DFT results

Compound & Symmetry & Case & Theory & Remark & Isotropic hyperfine coupling constant of ⁶⁷Zn [MHz] & b(⁶⁷Zn) (hyperfine convention A∥ = a + 2b) [MHz] \\
\hline
wurtzite ZnO & P63mc & Mn on Zn's site, charge +2, spin 3/2, about Cs symmetry, nucleus: Zn with 4 O at 1.93 to 2.15 Å, 3.27 Å from the atom with the most spin & HSE & the isotropic part lacks core polarization & 1.62 & 0.19 \\
indium gallium zinc oxide (InGaZnO$_4$) & P2/m, monoclinic & defect pair of a Ga-on-Zn antisite and the O self-interstitial (Ga$_\text{Zn}$–O$_\text{i}$), Ga and Zn ordered in rows, charge 0, spin 1/2, about C1 symmetry, nucleus: Zn with 6 O at 2.00 to 2.29 Å, 2.29 Å from the atom with the most spin & r2SCAN on HSE06 geometries & this charge is never the stable one; the isotropic part lacks core polarization & -11.2 & 2.75 \\